Calculated properties

Ir at the Σ5 (310)[001] symmetric tilt grain boundary in bcc Mo, substituting for Mo 1.2 Å from the boundary plane, one solute atom per 0.78 nm² / r2SCAN (remark: this method missed its lab check) / E_seg relative to a substitutional site in bulk Mo (negative if bound): -0.85 eV
Pd at the Mo(110)/TiN(001) coincidence interface, 0.84 nm² of interface per solute atom, surface cell ratio 12:10, relative rotation 26.2°, residual TiN strain -1.9% / -4.1% / r2SCAN (remark: not checked against measurements; an idealized interface, with no sites tried inside the TiN) / E_seg at the most favorable segregation site, relative to a substitutional site in bulk Mo (negative if bound): -1.26 eV
Zn impurity at the coincidence interface of (110)-oriented Mo and (0001)-oriented Ru, substitutional Mo site, distance to interface 1.2 Å, area per solute atom 1.05 nm², surface unit cell ratio 15:16, rotation angle 24.7°, Ru strain 3% and 0.9% / r2SCAN (remark: not checked against measurements; an idealized interface, with no sites tried inside the Ru) / E_seg relative to a substitutional site in bulk Mo (negative if bound): -0.31 eV